r2SCAN+rVV10 predicts that pseudomorphic vanadium on zinc (0001) has a min(ε_1, ε_2) of the film vs its own bcc (110), tensile positive of -12.8 %, a larger principal misfit strain relative to its own bcc (110) (tensile positive) of 6.8 % and a biaxial misfit strain relative to fcc (111) at equal atomic volume (tensile positive) of -2.1 %.